formula & space group & case & method & remark & result \\
\hline
periodic stack of TiO2 and GeO2 (100) layers sharing one rutile lattice & - & 7/1 cation-layer period, stress-free, P2/m symmetry, axes of the parent rutile cell & DFT-LDA & not checked against measurements & lattice constant a 4.539 Å; lattice constant b 4.533 Å; lattice constant c 2.909 Å; volume per formula unit 29.93 Å³; largest deviation of a cell angle from 90° 0.1 degrees \\
hexagonal silicon carbide & P6_3mc, No. 186 & primary C recoil, single 42.8 eV recoil event, 4H structure, one of the nonequivalent lattice sites, 4-fold coordinated by Si, 192-atom simulation cell, T = 0 K, initial velocity ~3° from directly toward a bonded atom, at 3° to a nearest-neighbor direction and 68° to the c-axis, aimed 0.1 Å wide of the Si atom 1.9 Å ahead & r2SCAN meta-GGA & not checked against measurements & energy stored in the relaxed damage 15.73 eV \\
orthorhombic titanium disilicide & Fddd, No. 70 & Si-rich by 0.2 at.%, a < b < c & r2SCAN + dilute-defect thermodynamics & this method missed its lab check on diffusion in compounds & effective activation energy at 300 °C of diffusion by the Si vacancy, formation plus migration (along b) 3.94 eV; effective activation energy at 300 °C of diffusion by the Ti vacancy, formation plus migration (along b) 4.30 eV; effective activation energy at 300 °C of diffusion by the Si interstitial, formation plus migration (along b) 1.66 eV; effective activation energy at 300 °C of diffusion by the Ti interstitial, formation plus migration (along b) 7.03 eV \\
polar orthorhombic (Pca21) Hf0.5Zr0.5O2 with La on 3.12% of the cation sites, Gd on 3.12% of the cation sites and compensating vacancies on 1.56% of the O sites & - & stress-free, one quasi-random Hf15Zr15LaGdO63 cell & r2SCAN+rVV10 & not checked against measurements & mean optical permittivity 4.86 \\